Mn$_{2}$IrRh$_{2}$PtAl$_{2}$ [I$\bar{4}$] was studied in HSE, where its magnetic moment equals 1.18 μB per atom.

Sn2Cr3S8 [C2/m] was studied in HSE, where its magnetic moment equals 0.65 μB per atom.

Within BEEF-vdW, Fe$_{6}$GaAl$_{5}$ [Cmmm] (antiferromagnetic order between adjacent (001) planes) is found to have a magnetic moment of 0.00 μB per atom.

MnAs$_{2}$O$_{6}$ [P$\bar{3}$1m] (120-degree spiral spin configuration) was studied in WC, where its magnetic moment equals 0.00 μB per atom.

Within GGA-PBEsol, Mn2Fe3Sn3 [Pmmm] (on the lattice of Mn2Fe3Ga3) is found to have a magnetic moment of 1.06 μB per atom.

Within GGA-PBEsol, MnFeCo$_{2}$Ni$_{4}$ [Pmm2] ((001) biaxial strain, ε = -1.5%) is found to have a magnetic moment of 1.34 μB per atom.

Within PBEsol+SOC, TiCoGe [P$\bar{6}$2m] (at p = 10 GPa) (remark: doubtful: the result may owe much to the strain of another method's geometry) is found to have a magnetic moment of 0.08 μB per atom.

ZrNb$_{2}$VN$_{4}$ [P2/m] (antiferromagnetic order between adjacent (100) planes) was studied in GGA-PBEsol, where its magnetic moment equals 0.00 μB per atom.

Within rMS-RPBEl, Mo$_{2}$IrO$_{6}$ [P$\bar{3}$m1] (remark: not the ground state) is found to have a magnetic moment of 0.44 μB per atom.

Within r²SCAN, Cs$_{2}$MnF$_{2}$Cl$_{4}$ [I4/mmm] is found to have a magnetic moment of 0.33 μB per atom.

Zr2Co3NiSi4 [P-4m2] was studied in LDA, where its magnetic moment equals 0.00 μB per atom.

Within GGA-PBEsol, SmCuGe [Cmcm] is found to have a magnetic moment of 0.00 μB per atom.